{"compound": "monoclinic As2Se3", "space_group": "P21/c", "system": "-1% uniaxial strain along [001]", "method": "r2SCAN+rVV10", "strain energy per atom [meV/atom]": 0.661, "stress along the uniaxial loading direction (positive for tension) [GPa]": -0.800}
{"compound": "zincite (ZnO)", "system": "ε_biax = +2.4% in the (10-10) plane, all other strains zero", "method": "r2SCAN+D4", "strain energy per atom [meV/atom]": 13.65, "average of the two in-plane principal stresses (tension taken as positive) [GPa]": 7.407}
{"compound": "TiGeO4", "space_group": "Cmmm", "system": "+1.5% uniaxial strain along [001]", "method": "BLYP", "strain energy per atom [meV/atom]": 2.521, "stress along the uniaxial loading direction (positive for tension) [GPa]": 5.032}
{"compound": "ordered Ge₀.₇₅Si₀.₂₅", "space_group": "R3m", "system": "+2% isotropic strain within the (0001) plane", "method": "Tersoff (force field)", "strain energy per atom [meV/atom]": 10.13, "average of the two in-plane principal stresses (tension taken as positive) [GPa]": 3.585}
{"compound": "ordered ZnS₀.₅Te₀.₅", "space_group": "P-4m2", "system": "-1.6% [001] uniaxial strain", "method": "PBEsol", "strain energy per atom [meV/atom]": 1.046, "stress along the uniaxial loading direction (positive for tension) [GPa]": -0.738}
{"compound": "CsPbBr3", "space_group": "R-3c", "system": "-1.5% biaxial strain in the (0001) plane", "method": "MACE-MPA-0+D3(BJ) (machine-learned potential)", "strain energy per atom [meV/atom]": 1.799, "average of the two in-plane principal stresses (tension taken as positive) [GPa]": -0.463}
{"compound": "ordered InAs₀.₅P₀.₂₅Sb₀.₂₅", "space_group": "I-4", "system": "+2% isotropic strain within the (001) plane", "method": "r2SCAN", "strain energy per atom [meV/atom]": 5.381, "average of the two in-plane principal stresses (tension taken as positive) [GPa]": 1.419}
{"compound": "Sn₃Rh₄Nb₄Sb", "space_group": "P-43m", "system": "-1% isotropic strain within the (111) plane", "method": "PET-OMat-S (machine-learned potential)", "strain energy per atom [meV/atom]": 3.078, "average of the two in-plane principal stresses (tension taken as positive) [GPa]": -2.579}
{"compound": "BiCo₄In₄Sb₃", "space_group": "P-43m", "system": "+1% [110] uniaxial strain", "method": "PET-OMat-S (machine-learned potential)", "strain energy per atom [meV/atom]": 0.532, "stress along the uniaxial loading direction (positive for tension) [GPa]": 0.859}
{"compound": "ordered MgS₀.₂Se₀.₂Te₀.₆", "space_group": "R3m", "system": "-0.8% [0001] uniaxial strain", "method": "r2SCAN", "strain energy per atom [meV/atom]": 0.352, "stress along the uniaxial loading direction (positive for tension) [GPa]": -0.470}
{"compound": "AgBC₄N₄", "space_group": "P-43m", "system": "-3% [001] uniaxial strain", "method": "LDA", "strain energy per atom [meV/atom]": 0.443, "stress along the uniaxial loading direction (positive for tension) [GPa]": -0.247}
{"compound": "PbCl2", "space_group": "P21/m", "system": "+1.5% biaxial strain in the (100) plane", "method": "AM05", "strain energy per atom [meV/atom]": 1.185, "average of the two in-plane principal stresses (tension taken as positive) [GPa]": 0.431}
{"compound": "Li₃H₃I₂ClBr₃", "space_group": "Cm", "system": "ε_biax = +1% in the (001) plane, all other strains zero", "method": "MACE-MPA-0+D3(BJ) (machine-learned potential)", "strain energy per atom [meV/atom]": 0.482, "average of the two in-plane principal stresses (tension taken as positive) [GPa]": 0.304}
{"compound": "ordered BaS₀.₂₅Se₀.₇₅", "space_group": "Cmmm", "system": "-2.4% isotropic strain within the (100) plane", "method": "PET-OMAD-S+D3(BJ) (machine-learned potential)", "strain energy per atom [meV/atom]": 10.20, "average of the two in-plane principal stresses (tension taken as positive) [GPa]": -2.137}
{"compound": "CaGaH5", "space_group": "P21", "system": "+3% biaxial strain in the (001) plane, other dimensions held", "method": "LDA", "strain energy per atom [meV/atom]": 4.989, "average of the two in-plane principal stresses (tension taken as positive) [GPa]": 3.014}
{"compound": "thortveitite-type In₂Si₂O₇", "system": "-0.8% [010] uniaxial strain", "method": "PBEsol", "strain energy per atom [meV/atom]": 0.308, "stress along the uniaxial loading direction (positive for tension) [GPa]": -1.021}
{"compound": "ordered Ba₀.₇₅Sr₀.₂₅O", "space_group": "Pm-3m", "system": "+3% [110]/[001] shear strain", "method": "PBEsol", "strain energy per atom [meV/atom]": 2.108, "shear stress [GPa]": 1.134}
{"compound": "wurtzite InP", "system": "[1-100] axis strained by +1.5%, remaining dimensions unchanged", "method": "PBEsol+D3", "strain energy per atom [meV/atom]": 1.975, "stress along the uniaxial loading direction (positive for tension) [GPa]": 1.636}
{"compound": "chalcopyrite AlCuSe₂", "system": "ε_biax = +2% in the (100) plane, all other strains zero", "method": "SevenNet-0 (machine-learned potential)", "strain energy per atom [meV/atom]": 7.365, "average of the two in-plane principal stresses (tension taken as positive) [GPa]": 2.547}
{"compound": "Ca2Ge", "space_group": "Fm-3m", "system": "-1.5% biaxial strain in the (001) plane", "method": "PBEsol", "strain energy per atom [meV/atom]": 4.027, "average of the two in-plane principal stresses (tension taken as positive) [GPa]": -1.451}
{"compound": "SnS₂", "space_group": "Fd-3m", "system": "[001] axis strained by -3.6%, remaining dimensions unchanged", "method": "CHGNet 0.3.0 (machine-learned potential)", "strain energy per atom [meV/atom]": 3.056, "stress along the uniaxial loading direction (positive for tension) [GPa]": -1.149}
{"compound": "OII-HfO₂", "system": "-1% [010] uniaxial strain", "method": "PET-OMat-S (machine-learned potential)", "strain energy per atom [meV/atom]": 0.768, "stress along the uniaxial loading direction (positive for tension) [GPa]": -2.576}
{"compound": "BaRh2GaAs", "space_group": "I4mm", "system": "+1% biaxial strain in the (100) plane, other dimensions held", "method": "SevenNet-0 (machine-learned potential)", "strain energy per atom [meV/atom]": 1.514, "average of the two in-plane principal stresses (tension taken as positive) [GPa]": 1.093}
{"compound": "AgCuZnSiSe4", "space_group": "I-4", "system": "+1% biaxial strain in the (100) plane", "method": "LDA", "strain energy per atom [meV/atom]": 1.014, "average of the two in-plane principal stresses (tension taken as positive) [GPa]": 0.748}
{"compound": "SiC", "space_group": "I2₁2₁2₁", "system": "+0.5% isotropic strain within the (001) plane", "method": "Tersoff (force field)", "remark": "doubtful: it relaxed to a cell whose proportions differ from the given one's by over 8%", "strain energy per atom [meV/atom]": 0.604, "average of the two in-plane principal stresses (tension taken as positive) [GPa]": 1.723}
{"compound": "InAlP2", "space_group": "P-4m2", "system": "+1.5% biaxial strain in the (100) plane", "method": "GFN1-xTB (tight binding)", "strain energy per atom [meV/atom]": 3.973, "average of the two in-plane principal stresses (tension taken as positive) [GPa]": 1.776}
{"compound": "zinc blende MgSe", "space_group": "F-43m", "system": "-1.5% isotropic strain within the (001) plane", "method": "PET-OMat-S (machine-learned potential)", "strain energy per atom [meV/atom]": 1.706, "average of the two in-plane principal stresses (tension taken as positive) [GPa]": -0.682}
{"compound": "chalcopyrite AgAlS2", "space_group": "I-42d", "system": "+1% uniaxial strain along [001]", "method": "PET-OMAD-S (machine-learned potential)", "strain energy per atom [meV/atom]": 0.243, "stress along the uniaxial loading direction (positive for tension) [GPa]": 0.371}
{"compound": "SrBaAsI", "space_group": "R3m", "system": "+0.8% isotropic strain within the (11-20) plane", "method": "vdW-DF2", "strain energy per atom [meV/atom]": 0.743, "average of the two in-plane principal stresses (tension taken as positive) [GPa]": 0.381}
{"compound": "Pb₅SnPt₆", "space_group": "R32", "system": "ε_biax = -2.25% in the (0001) plane, all other strains zero", "method": "PET-MAD-S 1.6 (machine-learned potential)", "strain energy per atom [meV/atom]": 15.12, "average of the two in-plane principal stresses (tension taken as positive) [GPa]": -5.135}
{"compound": "ordered Sc₀.₅In₀.₅N", "space_group": "R3m", "system": "-0.5% isotropic strain within the (0001) plane", "method": "PET-MAD-S 1.6+D3(BJ) (machine-learned potential)", "strain energy per atom [meV/atom]": 0.595, "average of the two in-plane principal stresses (tension taken as positive) [GPa]": -1.333}
{"compound": "ordered SnSe₀.₅S₁.₅", "space_group": "R-3m", "system": "-2.4% isotropic strain within the (0001) plane", "method": "r2SCAN", "strain energy per atom [meV/atom]": 9.175, "average of the two in-plane principal stresses (tension taken as positive) [GPa]": -2.616}